Simulation summary

ZrTa$_{2}$C$_{3}$(10-10) surface in P-3m1, No. 164, 11.0 Å slab by DFT (PBE) → DOS near E$_{F}$ (about ±0.2 eV) 0.282 states/eV per atom
ordered CuS$_{0.5}$Te$_{0.5}$ in P4mm, No. 99 by PBE+D3(BJ) → bulk modulus B$_{0}$ 45 GPa
ordered W$_{0.75}$Mo$_{0.25}$ in Immm, No. 71 by DFT (PBE) → lattice constant a 3.179 Å, lattice constant b 4.501 Å, c lattice constant 8.988 Å, mass per unit volume 16.72 g cm⁻³, average nearest-neighbor distance 2.752 Å, minimum nearest-neighbour distance 2.752 Å
CoNiGe$_{2}$(010) surface in Pmc2$_{1}$, No. 26, 11.9 Å slab by DFT-LDA → work function 4.48 eV
LiPS$_{3}$(110) surface in C2/m, No. 12, 22.5 Å slab by PBE0@PBE → calculated E$_{g}$^dir 3.893 eV
NaCl-type TbSe by DFT-LDA → net spin moment 3.19 μ_B/atom
TiTaN in Cmmm, No. 65 by DFT (PBEsol) → DOS near E$_{F}$ (about ±0.2 eV) 0.545 states/eV per atom
Bi2O2S in I4/mmm, (100) surface, 3.8 Å film by DFT (PBEsol) → surface energy γ 0.41 J m-2